1. ordered Ge₀.₁₂₅Si₀.₈₇₅ (No. 146), [1-100]–[0001] shear strain: +1.12%: GFN1-xTB (tight binding) density of states within about 0.2 eV of the Fermi level 0.119 states/eV per atom, energy relative to the unstrained cell 0.365 meV/atom, shear stress 0.506 GPa
2. Mn (No. 225): rev-vdW-DF2 density of states within about 0.2 eV of the Fermi level 1.491 states/eV per atom, mean Fermi velocity 4.117 10⁵ m/s, shear modulus (Hill average) 126.2 GPa, Young's modulus (Hill average) 330.1 GPa, elastic constant C11 391.6 GPa, elastic constant C12 234.3 GPa [experimental value: Mn (complex cubic, I-43m): Young's modulus 191 GPa (polycrystal); Mn (α, I-43m): shear modulus 79.5 GPa]
3. Ti₃HfCN₃ (No. 38), (100) in-plane biaxial strain of +2.25%: r2SCAN density of states within about 0.2 eV of the Fermi level 0.369 states/eV per atom
4. PtAu (No. 166): LAK density of states within about 0.2 eV of the Fermi level 0.483 states/eV per atom, mean Fermi velocity 7.518 10⁵ m/s
5. Ni₂AgCu₃ (No. 6): r2SCAN+rVV10 density of states within about 0.2 eV of the Fermi level 0.591 states/eV per atom
6. epsilon-ZrH₂ (No. 139): r2SCAN density of states within about 0.2 eV of the Fermi level 0.195 states/eV per atom, mean Fermi velocity 4.712 10⁵ m/s
7. Ti₂CN (No. 123): PBEsol density of states within about 0.2 eV of the Fermi level 0.305 states/eV per atom, mean Fermi velocity 6.111 10⁵ m/s
8. PtBi2 (P31m): PBE density of states within about 0.2 eV of the Fermi level 0.420 states/eV per atom, energy relative to the Pa-3 structure 10.61 meV/atom
9. ZrSi₂CGe₂ (No. 156): PBEsol density of states within about 0.2 eV of the Fermi level 0.471 states/eV per atom
10. CaGe2 (I4/mmm): PBE density of states within about 0.2 eV of the Fermi level 0.413 states/eV per atom, mean Fermi velocity 9.035 10⁵ m/s
11. SbTaP₂I₂ (No. 187): r2SCAN density of states within about 0.2 eV of the Fermi level 0.429 states/eV per atom
12. LaIr₃Si₂ (No. 191): LDA density of states within about 0.2 eV of the Fermi level 0.319 states/eV per atom